Computed values

| formula | symmetry | theory | remark | highest zone-center phonon frequency [cm⁻¹] |
|---|---|---|---|---|
| tetragonal NiCuTe | P4/nmm | PET-OMat-S (machine-learned potential) | without LO-TO splitting | 196 |
| tetragonal Ni₄S | P4̄2₁c | PET-OMat-S (machine-learned potential) | without LO-TO splitting | 365 |
| hexagonal Co₄PdNi | P6̄m2 | DFT (PBEsol) | without LO-TO splitting | 315 |
| orthorhombic AgCu₉ | Cmmm | SevenNet-0 (machine-learned potential) | without LO-TO splitting | 228 |
| Hg4ZnSe4Te | Imm2 | DFT (PBEsol) | without LO-TO splitting | 189 |
| trigonal CoAg | P3̄m1 | MACE-MPA-0 (machine-learned potential) | without LO-TO splitting | 228 |
| monoclinic Ba₂PtAs₂ | C2/m | DFT (PBEsol) | without LO-TO splitting | 208 |
| HfPt2Cu | I4/mmm | DFT (PBEsol) | without LO-TO splitting | 178 |
| orthorhombic WInO₄ | Cmmm | SevenNet-0 (machine-learned potential) | doubtful: it relaxed to a cell whose proportions differ from the given one's by over 8%; without LO-TO splitting | 790 |
| orthorhombic Ca₆Pt₅Au | Immm | DFT (PBEsol) | without LO-TO splitting | 238 |
| monoclinic FeBi₂HfO₆ | P2₁/c | DFT (PBEsol) | without LO-TO splitting | 631 |
| Y2Co2Ga | Cmmm | DFT (PBEsol) | without LO-TO splitting | 258 |
| Sc4HfRu | P4/mmm | PET-OMAD-S (machine-learned potential) | without LO-TO splitting | 264 |
| tetragonal Ta₂Co₂Al | P4/mbm | SevenNet-0 (machine-learned potential) | without LO-TO splitting | 296 |
| hexagonal SrCuBi | P6̄m2 | DFT (PBEsol) | without LO-TO splitting | 177 |
| V₂CSn MAX phase | - | PET-MAD-S 1.6 (machine-learned potential) | without LO-TO splitting | 626 |